Computed values

| compound | space group | case | functional | remark | K0 [GPa] |
|---|---|---|---|---|---|
| FePt2Co | #47 | - | r2SCAN | - | 222 |
| BeCu3S4 | #215 | - | HSE03+SOC | - | 86 |
| CrNi3 | #47 | - | MACE-MPA-0 (machine-learned potential) | - | 205 |
| HgCd4Se5 | I-4 | - | PET-OMAD-S (machine-learned potential) | - | 51 |
| CaPdMn | #74 | - | SevenNet-0 (machine-learned potential) | not the ground state | 71 |
| Nb7Ni | #229 | in the V7Ni lattice | PBEsol | - | 487 |
| Ir2B3 | P63/mmc | - | HSE03 | - | 313 |
| Ru2PtCu4Al3 | #156 | - | MACE-MPA-0 (machine-learned potential) | - | 137 |
| Ga4BNP4 | #160 | - | MACE-MPA-0 (machine-learned potential) | - | 85 |
| MnCo4Ge6 | #121 | - | PBEsol | - | 149 |
| BaHfP2O8 | P-3m1 | - | MACE-MPA-0+D3(BJ) (machine-learned potential) | - | 68 |
| PtCoAl | Pnma | - | PBEsol | - | 193 |
| Sr2Zr2N5 | #123 | - | LDA | - | 127 |
| Co2InGe | Fm-3m | - | r2SCAN | doubtful | 148 |
| IrPbTe4 | P2/m | - | LDA | - | 65 |
| Zr3TaSb2As2 | P-6m2 | - | SevenNet-0 (machine-learned potential) | - | 99 |
| Cd2Ru3O8 | #12 | - | MACE-MPA-0 (machine-learned potential) | - | 113 |
| Ti2MnPt2CuIn2 | #115 | - | PBEsol | - | 121 |
| V2Al | #139 | - | HSEsol | - | 174 |
| CdZn3S2Se2 | #25 | - | PET-MAD-S 1.6 (machine-learned potential) | - | 64 |
| ZrNbGaC | #187 | - | PET-OMat-S (machine-learned potential) | - | 140 |
| Zr2ZnAl | #123 | - | SevenNet-l3i5 (machine-learned potential) | doubtful: it relaxed to a cell whose proportions differ from the given one's by over 8% | 102 |
| LiTaTe2 | #194 | - | r2SCAN | - | 56 |
| Cu2CdGeTe4 | #40 | - | SevenNet-l3i5 (machine-learned potential) | - | 45 |